Simulation summary

[r2SCAN+rVV10] hexagonal WC(11-20)/α-BiTaO4(010) (remark: this method failed a lab check: work of separation): work of separation = 2.09 J/m²
[r²SCAN] N in place of Si at the interface of Er3Si5(11-21) on Si(001), 1.69×10¹⁴ per cm² (remark: another sort of site lies lower; a lone dopant may differ; an idealized interface; this method failed its lab check): energy relative to the main interface site (as an interstitial, in the interior of Si) = 2.33 eV, energy relative to the main interface site (in place of Si, in the interior of Si) = 2.48 eV, energy relative to the main interface site (in place of Si, in the seventh atomic layer of Si) = 2.36 eV, energy relative to the main interface site (in place of Si, in the third atomic layer of Si) = 1.60 eV, energy relative to the main interface site (in place of Si, in the first atomic layer of Si) = 0.94 eV, energy relative to the main interface site (in place of Si, in the first atomic layer of Er3Si5) = 0.02 eV
[r2SCAN with HSE06 band edges] CuTc on amorphous SiO2 (remark: a learned potential made the glass; doubtful): hole barrier = 5.002 eV
[r2SCAN with HSE06 band edges] Ni3Sb on ZnO(0001) (remark: this method failed its lab check): electron barrier = -0.33 eV, hole barrier = 2.83 eV
[r²SCAN] crystalline Tc3Ta/amorphous Al2O3, interfacial oxygen 7 nm⁻² (remark: a learned potential made the glass; this method failed its lab check): effective work function = 4.920 eV
[r2SCAN with HSE06 band edges] YPb3/Si(001) interface (remark: this method failed its lab check): electron barrier = 0.25 eV, hole barrier = 0.87 eV
[r2SCAN+rVV10 with HSE06 band edges] tetragonal Cu2S(100)/rhombohedral NaInSe2(01-12) heterostructure: valence offset (film less substrate) = 0.99 eV, conduction offset (film less substrate) = 0.53 eV
[r2SCAN+rVV10 with HSE06 band edges] rhombohedral CdCN2(01-12)/cubic ZnSe2(110) heterostructure: valence offset (film less substrate) = -0.48 eV, conduction offset (film less substrate) = 1.46 eV
[a dielectric-dependent hybrid + SOC] junction between Ca0.5Pb0.5TiO3 and KTa0.5Nb0.5O3 on KTa0.5Nb0.5O3(001) (remark: this method failed a lab check: barrier for electrons): electron barrier from the first layer into the second = -0.323 eV
[a dielectric-dependent hybrid + SOC] junction between BiAlO3 and La0.5Bi0.5GaO3 on BiAlO3(001) (remark: this method failed a lab check: barrier for electrons): electron barrier from the first layer into the second = 0.517 eV
[r2SCAN with HSE06 band edges] YGe/SiGe(110) interface: electron barrier = 0.73 eV, hole barrier = 0.31 eV
[HSE06 + SOC] junction between GaAs and Al0.9375Ga0.0625As on GaAs(001): electron barrier from the first layer into the second = 0.118 eV, hole barrier from the first layer into the second = 0.546 eV, calculated first layer's gap = 1.304 eV, calculated second layer's gap = 1.968 eV
[HSE06 + SOC] Al0.5625Ga0.4375As0.5P0.5/AlAs0.8125P0.1875 on GaP(001): electron barrier from the first layer into the second = -0.214 eV, hole barrier from the first layer into the second = 0.057 eV, calculated first layer's gap = 1.842 eV, calculated second layer's gap = 1.685 eV
[r2SCAN with HSE06 band edges] crystalline V3TaN4/amorphous ZrO2 (remark: a learned potential made the glass; doubtful): hole barrier = 4.197 eV
[r2SCAN with HSE06 band edges] Pt2Si on Si(001), with segregated Bi (remark: this method failed its lab check): electron barrier = 0.52 eV, hole barrier = 0.60 eV
[r2SCAN+rVV10] Tl(0001)/V-terminated VB2(0001) stack: work of separation = 2.54 J/m², work of adhesion (at most twice the metal's surface energy) = 0.94 J/m², contact angle = 0 degrees, spacing = 2.41 Å
[r2SCAN+rVV10] tetragonal MnAl(101)/trigonal SrMg2N2(10-11): shortest distance across = 1.90 Å, interface dipole = 1.98 eV
[r²SCAN] crystalline Ti3TaC4 on amorphous ZrO2 (remark: a learned potential made the glass; this method failed its lab check): effective work function = 4.279 eV
[r²SCAN] α-FeSi2/Ga2AsSb(110) interface: interface energy = 1.49 J/m²
[r2SCAN+rVV10] Fm-3m ZrO2(110) on Fm-3m RbCl(100): work of separation = 0.45 J/m², shortest distance across = 2.73 Å, interface dipole = 0.98 eV
[HSE06 + SOC] junction between Al0.5625Ga0.4375P and AlP on GaP(110): electron barrier from the first layer into the second = -0.263 eV, hole barrier from the first layer into the second = 0.259 eV, calculated first layer's gap = 2.197 eV, calculated second layer's gap = 2.193 eV
[dielectric-dependent PBE0] amorphous Mg0.9Nb0.1O1.15 on GaN (remark: a learned potential made the glass): calculated insulator gap = 5.755 eV
[r2SCAN+rVV10] Cmcm ZrSi(010) on Fd-3m La2Hf2O7(110) (remark: this method failed a lab check: work of separation): work of separation = 0.95 J/m²
[r2SCAN+rVV10 with HSE06 band edges] TiC(100)/1L h-BN junction: electron barrier = 3.016 eV, hole barrier = 2.605 eV
[r2SCAN+rVV10 with HSE06 band edges] ZrSi2-type HfGe2(010)/orthorhombic Bi2GeO5(100) stack (remark: this method failed a lab check: a barrier's change between two metals on one substrate): hole barrier = 2.75 eV
[r2SCAN+rVV10] Cmcm NiB(111) on I4/mmm La2BiO2(101): work of separation = 1.99 J/m², shortest distance across = 1.41 Å, contact potential = 3.42 eV
[r2SCAN+rVV10 with HSE06 band edges] tetragonal Sr4P2O(110)/rhombohedral NaErS2(0001) heterostructure (remark: 4f levels left out): valence offset (film less substrate) = 2.02 eV, conduction offset (film less substrate) = 0.79 eV
[r2SCAN+rVV10] In(101)/SrO-terminated SrTiO3(001) stack: spacing = 2.73 Å
[r²SCAN] NiP3/AlGaN2(0001) interface: interface energy = 1.58 J/m²
[r2SCAN+rVV10] F-43m CdTe(110) on P-4m2 HgCdTe2(112) [zincblende (110)], fit 3: work of separation = 0.68 J/m², shortest distance across = 2.82 Å, interface dipole = 0.06 eV
[r2SCAN+rVV10 with HSE06 band edges] TiSi2(001) (Fddd)/cubic Cs2PbCl6(111) stack (remark: this method failed a lab check: a barrier's change between two metals on one substrate): electron barrier = -0.30 eV, hole barrier = 2.72 eV
[r2SCAN+rVV10 with HSE06 band edges] monolayer GeS on PtTe2 (remark: this method failed a lab check: a barrier's change between two contacts, against spectra): electron barrier = 1.158 eV, hole barrier = 1.241 eV